Computed values

silyl-transfer reaction Al(CH3)2Cl + Si2H6 → Al(SiH3)(CH3)Cl + SiH3CH3 in the gas phase by PBE0-D3(BJ)//ωB97X-D3(BJ) (remark: not checked against measurements) -> heat of reaction ΔH at 298 K 3.3 kJ/mol
gas-phase reaction CH2CHCHCCCH2 → CH2CHCCCCH + H2 by r2SCAN+rVV10//PBE0-D3(BJ) (remark: not checked against measurements) -> ΔH_rxn at 298 K 162.4 kJ/mol
gas-phase reaction SiH3N(C(CH3)(NCH3))(CH3) → SiHN(C(CH3)(NCH3))(CH3) + H2 by ωB97M(2)//PBE0-D3(BJ) (remark: not checked against measurements) -> ΔH_rxn at 298 K 117.6 kJ/mol
gas-phase reaction Ru(cod)(CO)3 → Ru(CO)3 + cod, cod: 1,5-cyclooctadiene by ωB97M-V//PBE0-D3(BJ) (remark: not checked against measurements) -> ΔH_rxn at 298 K 243.1 kJ/mol
the gas-phase oxidative addition Ru(tmm)(CO)2 + NH3 → RuH(NH2)(tmm)(CO)2, tmm: trimethylenemethane by CCSD(T)//ωB97X-D3(BJ) (remark: the same calculation in ωB97M-V missed its lab check on transition metals' reaction enthalpies; a species has a lower, rearranged form) -> heat of reaction ΔH at 298 K 77.2 kJ/mol
gas-phase reaction Si(CH3)3(N(CH3)2) + Si(OOH)(OSiH3)3 → Si(CH3)3(OOSi(OSiH3)3) + HN(CH3)2, second reactant: a molecular model of a hydroperoxide; surface modeled: silica by r2SCAN-D4//ωB97X-D3(BJ) (remark: not checked against measurements) -> heat of reaction ΔH at 298 K -64.3 kJ/mol
insertion RhH(CO)4(g) + SiH2(g) → Rh(SiH3)(CO)4(g) by r2SCAN-D4//ωB97X-D3(BJ) (remark: the same calculation in ωB97M-V missed its lab check on transition metals' reaction enthalpies) -> heat of reaction ΔH at 298 K -292.3 kJ/mol
gas-phase oxidative addition IrCp(CO) + HI → IrHCpI(CO) by ωB97M-V//ωB97X-D3(BJ) (remark: this method missed its lab check on transition metals' reaction enthalpies; strong spin-orbit coupling is left out) -> heat of reaction ΔH at 298 K -285.7 kJ/mol, Gibbs free energy of reaction at 100 °C and 1 bar -225.0 kJ/mol, Gibbs free energy of reaction at 200 °C and 1 bar -208.3 kJ/mol, Gibbs free energy of reaction at 300 °C and 1 bar -191.5 kJ/mol, Gibbs free energy of reaction at 400 °C and 1 bar -174.8 kJ/mol
gas-phase reaction Si(CH3)3(OCH3) + Si(CH3)(OSiH3)3 → Si(CH3)4 + Si(OCH3)(OSiH3)3, second reactant: a molecular model of a methyl; surface modeled: a low-k organosilicate by CCSD(T)//ωB97X-D3(BJ) (remark: not checked against measurements) -> heat of reaction ΔH at 298 K -5.4 kJ/mol
gas-phase reaction SiMe3(StBu) → SiMe3(SH) + Me2C=CH2 by ωB97M(2)//PBE0-D3(BJ) (remark: not checked against measurements) -> heat of reaction at 298 K (ΔH, negative if exothermic) 68.8 kJ/mol
gas-phase reaction Pb(OEt)2 → Pb(OH)(OEt) + C2H4 by r2SCAN-D4//PBE0-D3(BJ) (remark: not checked against measurements) -> heat of reaction at 298 K (ΔH, negative if exothermic) 60.5 kJ/mol
gas-phase reaction TiHI3 → TiI2 + HI by CCSD(T)//PBE0-D3(BJ) (remark: not checked against measurements) -> heat of reaction at 298 K (ΔH, negative if exothermic) 217.6 kJ/mol
the gas-phase reaction Be(OEt)2 → BeH(OEt) + MeCHO by ωB97M-V//PBE0-D3(BJ) (remark: not checked against measurements) -> heat of reaction at 298 K (ΔH, negative if exothermic) 194.7 kJ/mol, ΔGr at 298 K and 1 bar 146 kJ/mol, ΔGr at 500 K and 1 bar 110 kJ/mol, ΔGr at 700 K and 1 bar 74 kJ/mol
the gas-phase reaction LaF3 + H2O → LaF2(OH) + HF by r2SCAN-D4//PBE0-D3(BJ) (remark: not checked against measurements) -> heat of reaction at 298 K (ΔH, negative if exothermic) 65.3 kJ/mol
abstraction reaction BBr3 + H → BBr2 + HBr in the gas phase by PW6B95-D3(BJ)//ωB97X-D3(BJ) -> heat of reaction ΔH at 298 K 49.0 kJ/mol
gas-phase reaction PH2(OSiMe3) → PH + SiMe3(OH) by CCSD(T)//PBE0-D3(BJ) (remark: not checked against measurements) -> heat of reaction at 298 K (ΔH, negative if exothermic) 209.2 kJ/mol
gas-phase reaction Al(N(CH3)2)2(MeCp) → Al(cyclo[C(CH2)CHCHCHCH])(N(CH3)2) + HN(CH3)2 by ωB97M-V//PBE0-D3(BJ) (remark: not checked against measurements) -> ΔH_rxn at 298 K 231.4 kJ/mol
gas-phase reaction Al(Me-amd)(C2H5)2 → Al(Me-amd)(C2H5) + C2H5, Me-amd: N,N'-dimethylacetamidinate by PBE0-D3(BJ) (remark: not checked against measurements) -> ΔH_rxn at 298 K 316.5 kJ/mol, ΔrS(298 K, 1 bar) 195 J/(mol K)
gas-phase reaction Si(CH3)3(OC(CH3)(CHC(CH3)(O))) → Si(CH3)3(OC(CH3)(CHCO)) + CH3 by optB88-vdW//PBE0-D3(BJ) -> ΔH_rxn at 298 K 334.4 kJ/mol
gas-phase reaction WOBr → WBr + O by r2SCAN-D4//PBE0-D3(BJ) (remark: not checked against measurements) -> ΔH_rxn at 298 K 731.0 kJ/mol
gas-phase reaction H2O + SiCl(OSiH3)3 → HCl + Si(OH)(OSiH3)3, second reactant: a molecular model of a chloride; surface modeled: silica by PW6B95-D3(BJ)//ωB97X-D3(BJ) (remark: not checked against measurements) -> heat of reaction ΔH at 298 K -12.2 kJ/mol
gas-phase reaction HfCpCl3 + Si(NH2)(OSiH3)3 → Hf(NH2)Cl3 + Si(OSiH3)3(cyclo[CHCHCHCHCH]), second reactant: a molecular model of an amino group on oxide; surface modeled: silicon oxynitride by r2SCAN-D4//ωB97X-D3(BJ) (remark: not checked against measurements) -> heat of reaction ΔH at 298 K 125.0 kJ/mol
gas-phase reaction IrF3 + SiH4 → IrHF2 + SiH3F by PBE0-D3(BJ) (remark: not checked against measurements) -> heat of reaction at 298 K (ΔH, negative if exothermic) -211.5 kJ/mol, entropy change of the reaction at 298 K and 1 bar 7 J/(mol K)
gas-phase reaction C6H5NH2 + SiH(NH2)3 → H2 + Si(NH2)3(NHC6H5), second reactant: a molecular model of a hydride on nitride; surface modeled: silicon nitride by PW6B95-D3(BJ)//ωB97X-D3(BJ) (remark: not checked against measurements) -> heat of reaction ΔH at 298 K -65.7 kJ/mol
abstraction reaction NbF5 + H → NbF4 + HF in the gas phase by CCSD(T)//ωB97X-D3(BJ) (remark: the same calculation in ωB97M-V missed its lab check on transition metals' reaction enthalpies) -> heat of reaction ΔH at 298 K -51.4 kJ/mol
gas-phase reaction Rh(allyl)(chd) + H2 → RhH(chd) + propene, chd: 1,3-cyclohexadiene by ωB97M(2)//PBE0-D3(BJ) (remark: not checked against measurements) -> heat of reaction at 298 K (ΔH, negative if exothermic) 133.7 kJ/mol
protonolysis reaction SiH(CH3)3(g) + HCOOH(g) → SiH(CH3)2(OCHO)(g) + CH4(g) by PBE0-D3(BJ)//ωB97X-D3(BJ) -> heat of reaction ΔH at 298 K -95.2 kJ/mol
gas-phase oxidative addition Ir(MeCp) + HI → IrH(MeCp)I by PW6B95-D3(BJ)//ωB97X-D3(BJ) (remark: the same calculation in ωB97M-V missed its lab check on transition metals' reaction enthalpies; strong spin-orbit coupling is left out) -> heat of reaction ΔH at 298 K -382.5 kJ/mol
the gas-phase reaction Ir(acac)(cod) → Ir(CH3)(cod) + CH3C(O)CHCO, acac: acetylacetonate, cod: 1,5-cyclooctadiene by rev-vdW-DF2//PBE0-D3(BJ) (remark: not checked against measurements) -> ΔH_rxn at 298 K 296.4 kJ/mol
abstraction reaction SiH2Cl2 + CF3 → SiHCl2 + CHF3 in the gas phase by PBE0-D3(BJ)//ωB97X-D3(BJ) -> heat of reaction ΔH at 298 K -61.6 kJ/mol
the gas-phase reaction Si(NHMe)4 → SiH(NHMe)3 + HN=CH2 by ωB97M-V//PBE0-D3(BJ) (remark: not checked against measurements) -> heat of reaction at 298 K (ΔH, negative if exothermic) 180.3 kJ/mol, ΔGr at 298 K and 1 bar 126 kJ/mol, ΔGr at 500 K and 1 bar 89 kJ/mol, ΔGr at 700 K and 1 bar 53 kJ/mol
the gas-phase ligand exchange SiH2Cl2 + Al(CH3)3 → SiH2ClCH3 + Al(CH3)2Cl by r2SCAN-D4//ωB97X-D3(BJ) (remark: not checked against measurements) -> heat of reaction ΔH at 298 K -88.0 kJ/mol